DFT results

Calculations on a perovskite cell of 8 BaTiO$_3$ units with co-substitution of 1 Ti by Ta and 1 O by N (most favorable arrangement found, cell and ions relaxed, space group Cm (No. 8), referred to pseudo-cubic axes a ≤ b ≤ c) with PBEsol on r2SCAN+rVV10 geometries (remark: not checked against measurements) yield a mean Born effective charge of Ba along a of 2.80 e, a mean Born effective charge of Ba along b of 2.80 e, a mean Born effective charge of Ba along c of 2.78 e, a mean Born effective charge of Ti along a of 6.26 e, a mean Born effective charge of Ti along b of 6.26 e and a mean Born effective charge of Ti along c of 6.03 e.